With r2SCAN with spin–orbit coupling, we obtain for La$_3$BiTe$_3$ (space group R$\bar{3}$) (remark: The undoped crystal's own electrons and holes change the coefficient by 10 μV/K or more up to 10¹⁹ per cm³ at 600 K and up to 10²⁰ at 900 K, and the second set's often at heavier doping and lower temperature too. Those values, of which some even have their sign reversed, hang on the gap, and on giving electrons and holes the same relaxation time. r2SCAN usually makes a gap too narrow. HSE06 gives these bands a gap of 0.49 eV) an undoped conductivity σ along lattice vector a divided by scattering time τ at 300 K of 0.0017 ×10¹⁸ per Ω m s, an undoped conductivity σ along lattice vector a divided by scattering time τ at 600 K of 0.16 ×10¹⁸ per Ω m s, an undoped conductivity σ along lattice vector a divided by scattering time τ at 900 K of 0.87 ×10¹⁸ per Ω m s, a σ$_{cc}$/τ at zero doping and T = 300 K of 0.0011 ×10¹⁸ per Ω m s, a σ$_{cc}$/τ at zero doping and T = 600 K of 0.12 ×10¹⁸ per Ω m s and a σ$_{cc}$/τ at zero doping and T = 900 K of 0.70 ×10¹⁸ per Ω m s.
Calculations on Cu2InGaS4 (space group I-42m) with r2SCAN with spin–orbit coupling (remark: The undoped crystal's own electrons and holes change the coefficient by 10 μV/K or more up to 10¹⁸ per cm³ at 600 K and up to 10¹⁹ at 900 K, and the second set's often at heavier doping and lower temperature too. Those values, of which some even have their sign reversed, hang on the gap, and on giving electrons and holes the same relaxation time. r2SCAN usually makes a gap too narrow. HSE06 gives these bands a gap of 1.42 eV) yield a σ/τ at zero doping and T = 300 K of 2.4e-05 ×10¹⁸ per Ω m s, a σ/τ at zero doping and T = 600 K of 0.019 ×10¹⁸ per Ω m s and a σ/τ at zero doping and T = 900 K of 0.23 ×10¹⁸ per Ω m s.
With r2SCAN with spin–orbit coupling, we obtain for Ta$_3$Ga$_2$ (space group P4/mbm) (remark: The undoped crystal's own electrons and holes change the coefficient by 10 μV/K or more up to 10²¹ per cm³ at 300 K, up to 10²¹ at 600 K and up to 10²¹ at 900 K, and the second set's often at heavier doping and lower temperature too. Those values hang on the overlap, and on giving electrons and holes the same relaxation time. HSE06 gives these bands no gap) a σ/τ at zero doping and T = 300 K of 280 ×10¹⁸ per Ω m s, a σ/τ at zero doping and T = 600 K of 270 ×10¹⁸ per Ω m s and a σ/τ at zero doping and T = 900 K of 270 ×10¹⁸ per Ω m s.
With r2SCAN with spin–orbit coupling, we obtain for KNiIO$_6$ (space group P312) (remark: The holes are so heavy that they may hop rather than move in bands, which the calculation assumes) an undoped conductivity σ along lattice vector a divided by scattering time τ at 900 K of 0.00032 ×10¹⁸ per Ω m s and a σ$_{cc}$/τ at zero doping and T = 900 K of 2.7e-05 ×10¹⁸ per Ω m s.
With HSE06 with spin–orbit coupling, we obtain for Bi2Ge3S6 (space group C2/m) a σ/τ at zero doping and T = 300 K of 0.00049 ×10¹⁸ per Ω m s, a σ/τ at zero doping and T = 600 K of 0.059 ×10¹⁸ per Ω m s and a σ/τ at zero doping and T = 900 K of 0.37 ×10¹⁸ per Ω m s.
Calculations on GaGeAsSe (space group P3m1) with r2SCAN with spin–orbit coupling (remark: The undoped crystal's own electrons and holes change the coefficient by 10 μV/K or more up to 10¹⁸ per cm³ at 900 K, and the second set's often at heavier doping and lower temperature too. Those values hang on the gap, and on giving electrons and holes the same relaxation time. r2SCAN usually makes a gap too narrow. HSE06 gives these bands a gap of 1.10 eV) yield a σ/τ at zero doping and T = 600 K of 0.0048 ×10¹⁸ per Ω m s and a σ/τ at zero doping and T = 900 K of 0.11 ×10¹⁸ per Ω m s.
With r2SCAN with spin–orbit coupling, we obtain for Zr$_3$Ni$_4$Ge$_4$ (space group Immm) (remark: The undoped crystal's own electrons and holes change the coefficient by 10 μV/K or more up to 10²⁰ per cm³ at 300 K, up to 10²¹ at 600 K and up to 10²¹ at 900 K, and the second set's often at heavier doping and lower temperature too. Those values hang on the overlap, and on giving electrons and holes the same relaxation time. HSE06 gives these bands no gap) a σ$_{cc}$/τ at zero doping and T = 300 K of 20 ×10¹⁸ per Ω m s, a σ$_{cc}$/τ at zero doping and T = 600 K of 25 ×10¹⁸ per Ω m s and a σ$_{cc}$/τ at zero doping and T = 900 K of 32 ×10¹⁸ per Ω m s.
With r2SCAN with spin–orbit coupling, we obtain for HfCuSiAs (space group P4/nmm) (remark: The undoped crystal's own electrons and holes change the coefficient by 10 μV/K or more up to 10²¹ per cm³ at 300 K, up to 10²¹ at 600 K and up to 10²¹ at 900 K, and the second set's often at heavier doping and lower temperature too. Those values, of which some even have their sign reversed, hang on the overlap, and on giving electrons and holes the same relaxation time. r2SCAN can close a real gap) a σ/τ at zero doping and T = 300 K of 240 ×10¹⁸ per Ω m s, a σ/τ at zero doping and T = 600 K of 240 ×10¹⁸ per Ω m s and a σ/τ at zero doping and T = 900 K of 240 ×10¹⁸ per Ω m s.